Calculated properties

[GGA-PBEsol] monoclinic ordered Ga0.4Al0.6As (C2, #5): theoretical direct band gap = 1.318 eV
[HSE06@PBE] rhombohedral ordered LiTa0.5Nb0.5O3 (R-3, #148), -2% uniaxial strain parallel to [1-100]: theoretical E_g = 4.82 eV
[r²SCANh] orthorhombic ordered Zr0.25Ti0.75O2 (C222, #21), uniaxial [010] strain of +1.5%, laterally clamped: theoretical direct band gap = 3.486 eV
[GGA-PBE] tetragonal KMnP (P4/nmm, #129), -1.5% equibiaxial strain in (001) (remark: not the ground state): out-of-plane strain normal to (001) = 1.073 %
[GGA-PBEsol] tetragonal Nb2O5 (I4/mmm, #139) (remark: without LO-TO splitting): ω_max(Γ) = 1002 cm⁻¹ [observed: Nb2O5 (H, P2/m): highest zone-centre phonon 995 cm⁻¹ (298 K)]
[WC] trigonal ZrNbN2 (P-3m1, #164): theoretical E_g = 0.00 eV
[GGA-PBEsol] ZnHfP2 (R3m): average electron effective mass = 0.82 m0
[GGA-PBEsol] monoclinic Fe5Co3 (C2/m, #12), -1.2% equibiaxial strain in (001): volume per atom = 10.8 Å3/atom
[MS2] GaTe, sheet (remark: without LO-TO splitting): ω_max(Γ) = 291 cm⁻¹
[GGA-PBE] tetragonal Li2BiSbO6 (P4/m, #83), under 9 GPa pressure (remark: doubtful: the gap is so narrow that the bands may be inverted): average electron effective mass = 0.23 m0
[r²SCAN] åkermanite-type Ba2MnGe2O7: magnetic moment per atom = 0.00 μ_B/atom
[r²SCAN] SnS, sheet, +3% biaxial strain in its plane (remark: doubtful: it relaxed to a cell whose proportions differ from the given one's by over 8%): lowest zone-centre optic mode frequency (negative when imaginary) = 64.32 cm⁻¹